Simulation summary

At the r²SCAN+rVV10 with HSE06 band edges level, tetragonal KrF₂ (112) on orthorhombic CaZrO₃ (010) shows a VBO (film relative to the substrate) of -1.31 eV and a CBO (film relative to the substrate) of -2.30 eV.

According to r²SCAN+rVV10 with HSE06 band edges, the MoSe₂ monolayer/Au (111) interface (remark: this method failed a lab check: a barrier's change between two contacts, against spectra) has an electron injection barrier of 0.737 eV and a hole injection barrier of 1.07 eV.

At the r²SCAN+rVV10 level, orthorhombic TiGe₂ (010) covered by cubic Na (111) shows an interfacial work of separation of 1.13 J/m², a smallest cross-interface atomic separation of 2.81 angstrom and a contact potential difference Φ(film) − Φ(substrate) of -2.04 eV.

At the r²SCAN+rVV10 level, Fm-3m Al(100) on Fm-3m SrO(100), fit 2 (remark: this method failed a lab check: work of separation) shows an interfacial work of separation of 0.866 J/m².

According to r²SCAN+rVV10 with HSE06 band edges, cubic SrSe (100) on rhombohedral KLaO₂ (0001) has a VBO (film relative to the substrate) of -1.94 eV and a CBO (film relative to the substrate) of -4.13 eV.

According to DFT-r2SCAN, Ti3SnO8 (space group Cmmm) (partner: Ag(001)) has a r2SCAN work of adhesion to Ag(001) of 0.54 J/m².

According to r²SCAN+rVV10 with HSE06 band edges, I4/mmm K2MgH4(001) on Fd-3m Si(100), fit 3 has a VBO (film relative to the substrate) of -0.909 eV and a CBO (film relative to the substrate) of 2.58 eV.

At the r²SCAN+rVV10 level, P6/mmm SrAg5(0001) on P-4m2 AlInP2(100) [zincblende (110)] shows a smallest cross-interface atomic separation of 2.65 angstrom and a dipole potential step across the interface of -0.984 eV.

According to r²SCAN+rVV10, cubic Ca₂Ta₂O₇ (100) covered by cubic Nb₃Te (100), lattice match 2 has a smallest cross-interface atomic separation of 1.86 angstrom and a dipole potential step across the interface of -0.529 eV.

According to r²SCAN+rVV10, P42/mcm AgTaF6(001) on I23 Bi12GeO20(100) has an interfacial work of separation of 0.686 J/m², a smallest cross-interface atomic separation of 2.24 angstrom and a dipole potential step across the interface of 0.553 eV.

According to r²SCAN+rVV10, orthorhombic PbZrO₃ (100) covered by tetragonal SnF₄ (001), lattice match 2 has an interfacial work of separation of 0.494 J/m², a smallest cross-interface atomic separation of 2.36 angstrom and a dipole potential step across the interface of 2.22 eV.

According to r²SCAN+rVV10, TiO₂ (110) [P4₂/mnm] covered by orthorhombic OsP₂ (010) has an interfacial work of separation of 0.685 J/m², a smallest cross-interface atomic separation of 1.58 angstrom and a dipole potential step across the interface of -0.0482 eV.

According to r²SCAN+rVV10, orthorhombic Sb₂Se₃ (101) covered by rhombohedral Bi₂Te₃ (0001) has an interfacial work of separation of 0.187 J/m², a smallest cross-interface atomic separation of 3.40 angstrom and a dipole potential step across the interface of 0.0522 eV.

At the HSE06 + spin-orbit coupling level, the MgSSe (Se content 56.25%)/HgZnSe (Hg content 56.25%) heterojunction on a (001) InP substrate shows a CBO (second layer relative to the first layer) of -1.73 eV, a VBO (first layer relative to the second layer) of -1.30 eV, a calculated band gap Eg of the first layer of 3.73 eV and a calculated band gap Eg of the second layer of 0.690 eV.

According to r²SCAN+rVV10 with HSE06 band edges, tetragonal Ca₄Sb₂O (001) on tetragonal LaSF (001) has a VBO (film relative to the substrate) of 2.77 eV and a CBO (film relative to the substrate) of 1.78 eV.

According to r²SCAN+rVV10, cubic SrTiO₃ (110) covered by hexagonal HfB₂ (10-11) has a smallest cross-interface atomic separation of 1.45 angstrom and a dipole potential step across the interface of 0.466 eV.